We ran PET-OMat-S (machine-learned potential) on a neutral vacancy on the Ag sublattice (VAg) in HfPd2Ag (P4/mmm) (32 atoms per supercell, pure elements as reference) and found that its formation energy is 0.96 eV.
We ran rev-vdW-DF2 on a neutral vacancy on the Sc sublattice (VSc) in Mg3Sc3Rh2 (P-62m) (24 atoms per supercell, pure elements as reference) (remark: doubtful: it includes the strain energy of another functional's geometry) and found that its formation energy is 2.78 eV.
When a neutral vacancy on the Ge sublattice (VGe) (8-fold site) in Y2Sc4Ge3O2 (I4/mmm) (33 atoms per supercell, pure elements as reference) is calculated with r²SCAN+rVV10, the formation energy is 4.16 eV.
We ran r²SCAN+rVV10 on a neutral Ag-on-Ni antisite defect (AgNi) in AgNi2GaF8 (Cmmm) (24 atoms per supercell, pure elements as reference) (remark: doubtful: it includes the strain energy of another functional's geometry) and found that its formation energy is 2.17 eV.
We ran DFT (r2SCAN) on a neutral vacancy on the Ba sublattice (VBa) in Ba2CaRuO6 (I4/m) (30 atoms per supercell, pure elements as reference) (remark: not the ground state; doubtful: it includes the strain energy of another functional's geometry) and found that its formation energy is 8.14 eV.
We ran PET-MAD-S 1.6 (machine-learned potential) on a neutral Pt-on-Se antisite defect (PtSe) (site 2 of 3) in Pt5S5Se3Te2 (P3m1) (45 atoms per supercell, pure elements as reference) (remark: doubtful: it includes the strain energy of another functional's geometry) and found that its formation energy is 1.53 eV.
When a neutral Sr vacancy in SrZn3Sb3 (R-3) (28-atom cell, from the pure elements) is calculated with PET-OMat-S (machine-learned potential), the formation energy is 3.12 eV.
We ran hybrid DFT (HSE06) on the neutral Zn self-interstitial (Zn_i) in Ra2ZnBi2 (C2/c) (30 atoms per supercell, pure elements as reference) (remark: doubtful: it includes the strain energy of another functional's geometry) and found that its formation energy is 1.05 eV.
We ran hybrid DFT (HSE06) on a neutral Ca vacancy in CaCuBi (P31m) (27-atom cell, from the pure elements) (remark: doubtful: it includes the strain energy of another functional's geometry) and found that its formation energy is 2.67 eV.
We ran DFT-PBEsol on the neutral S self-interstitial (S_i) in Ga2STe2 (Imm2) (35 atoms per supercell, pure elements as reference) and found that its formation energy is 0.90 eV.
When a neutral Sn interstitial in K2SnSe3 (P-1) (36-atom cell, from the pure elements) is calculated with mBEEF (remark: doubtful: it includes the strain energy of another functional's geometry), the formation energy is 1.20 eV.
When a neutral Au-on-Sn antisite defect (AuSn) (4-fold site) in Pd6AuSn12 (R-3) (38 atoms per supercell, pure elements as reference) is calculated with hybrid DFT (HSE06) (remark: doubtful: it includes the strain energy of another functional's geometry), the formation energy is 0.31 eV.
When a neutral Zn-on-Si antisite defect (ZnSi) (8-fold site) in Sc2Pt4ZnSi3 (P-4m2) (30 atoms per supercell, pure elements as reference) is calculated with hybrid DFT (HSE06) (remark: doubtful: it includes the strain energy of another functional's geometry), the formation energy is 0.62 eV.
We ran DFT-PBEsol on a neutral Fe-on-Ti antisite in TiNbFe4 (F-43m) (24-atom cell, from the pure elements) (remark: doubtful) and found that its formation energy is 0.99 eV.
When a neutral vacancy on the Se sublattice (VSe) (next to 3 Hg and 1 Mg) in Mg2HgZn2Se5 (Cm) (30 atoms per supercell, pure elements as reference) is calculated with r²SCAN+D4, the formation energy is 1.76 eV.
When a neutral As-on-P antisite defect (AsP) in B4PAsSb2 (I-42m) (40 atoms per supercell, pure elements as reference) is calculated with DFT (r2SCAN), the formation energy is 0.56 eV.
When a neutral vacancy on the Ba sublattice (VBa) (3-fold site) in Ba9In4 (P-1) (26-atom supercell, In-rich conditions) is calculated with PET-OMat-S (machine-learned potential), the formation energy is 0.51 eV.
When a neutral vacancy on the B sublattice (VB) (site 2 of 2) in Ca4LuB3O10 (Cm) (36 atoms per supercell, pure elements as reference) is calculated with MACE-MPA-0 (machine-learned potential), the formation energy is 8.24 eV.
When a neutral Sb-on-Cd antisite defect (SbCd) in Ca2CdSbBi (Cmc2_1) (30 atoms per supercell, pure elements as reference) is calculated with r²SCAN+D3(BJ)-ATM (remark: doubtful: it includes the strain energy of another functional's geometry), the formation energy is 1.74 eV.
We ran DFT (LDA) on the neutral Li interstitial (Li_i) in TlGeSbBr6 (P312) (27 atoms per supercell, pure elements as reference) (remark: doubtful) and found that its formation energy is -1.23 eV.
When a neutral As-on-Cr antisite defect (AsCr) in CrAsTe (P2_13) (24 atoms per supercell, pure elements as reference) is calculated with DFT-PBEsol, the formation energy is 0.72 eV.
We ran hybrid DFT (HSE06) on a neutral vacancy on the Mg sublattice (VMg) in Sr2Mg2SiGe (P4mm) (24 atoms per supercell, pure elements as reference) (remark: doubtful: it includes the strain energy of another functional's geometry) and found that its formation energy is 2.24 eV.
When a neutral H interstitial in CsVS2O8 (P-3) (36-atom cell, from the pure elements) is calculated with DFT (r2SCAN), the formation energy is 0.79 eV.
We ran optB88-vdW on a neutral Zr vacancy in Mg2ZrO4 (C2/m) (42-atom cell, from the pure elements) (remark: doubtful: it includes the strain energy of another functional's geometry) and found that its formation energy is 16.78 eV.